DFT results

vdW-DF predicts that the (010) surface of CaSn2S5 (P-1) (12.8 Å film) (remark: doubtful: it includes the strain energy of another functional's geometry) has a surface energy of 0.48 J/m2. PBEsol gives the (100) surface plane of PtTl2Cl5Br (I4mm, No. 107) (10.4 Å thick film) a surface energy of 0.09 J/m2. optB88-vdW predicts that the (110) surface plane of AlOs (Pm-3m, No. 221) (10.6 Å thick film) has a surface energy of 2.54 J/m2. LDA predicts that the (110) surface plane of thortveitite-type Mn2As2O7 (15.7 Å thick film) (remark: not the ground state) has a surface energy of 0.63 J/m2. HSE06 predicts that the (110) surface of Fr2NaInF6 (Fm-3m) (12.7 Å film) has a surface energy of 0.30 J/m2. HSE06 gives the (110) surface plane of CuIrMg4 (P4/mmm, No. 123) (9.1 Å thick film) (remark: doubtful: it includes the strain energy of another functional's geometry) a surface energy of 1.28 J/m2. SevenNet-l3i5 (machine-learned potential) predicts that the (100) surface plane of CoHfSi (P4/nmm, No. 129) (7.4 Å thick film) has a surface energy of 2.09 J/m2. vdW-DF3-opt1 gives the (010) surface plane of SnCsFBr2 (P21/m, No. 11) (13.1 Å thick film) (remark: doubtful: it includes the strain energy of another functional's geometry) a surface energy of 0.29 J/m2. HSE06 gives the (110) surface plane of Ga2SiS (I-42d, No. 122) (11.7 Å thick film) a surface energy of 0.70 J/m2. LDA gives the (0001) surface plane of Sc3YMg3 (P63/m, No. 176) (5.2 Å thick film) (remark: doubtful: it includes the strain energy of another functional's geometry) a surface energy of 1.07 J/m2. HSE06 predicts that the (10-10) surface plane of LuMg2 Laves phase (15.4 Å thick film) (remark: doubtful: it includes the strain energy of another functional's geometry) has a surface energy of 0.95 J/m2. r²SCAN+SOC predicts that the (010) surface plane of WZnO4 (P21/c, No. 14) (11.7 Å thick film) has a surface energy of 0.40 J/m2. WC gives the (010) surface plane of ordered Ga0.2Al0.8P0.8As0.2 (Cm, No. 8) (5.8 Å thick film) (remark: doubtful: it includes the strain energy of another functional's geometry) a surface energy of 1.03 J/m2. HSE06 predicts that the (110) surface plane of Al3FeMn2 (P4/mmm, No. 123) (8.0 Å thick film) (remark: doubtful: it includes the strain energy of another functional's geometry) has a surface energy of 1.08 J/m2. HSE06 predicts that the (10-10) surface plane of CoMnGe (P63/mmc, No. 194) (13.9 Å thick film) (remark: doubtful: it includes the strain energy of another functional's geometry) has a surface energy of 1.43 J/m2. PET-MAD-S 1.6 (machine-learned potential) predicts that the (111) surface plane of ThCs2I6 (Fm-3m, No. 225) (20.6 Å thick film) has a surface energy of 0.05 J/m2.